First-principles data

At the DD-PBE0 on HSE06 geometries level, an antimony atom occupying a nitrogen lattice site in wurtzite gallium mononitride in P63mc, hexagonal (charge +1, spin 1/2, about C1 symmetry, nucleus: Ga with 3 N at 1.92 to 1.94 Å and 1 Sb at 2.41 Å, 2.41 Å from the atom with the most spin) shows a ⁶⁹Ga quadrupole coupling constant of 18.9 MHz and a spin density integrated over the atom's Voronoi cell of 0.018 electrons.